Simulation summary

At the r2SCAN+SOC level, Sc2Pd2Sn (space group R-3m) shows a cell volume per atom of 18.3 Å³ per atom.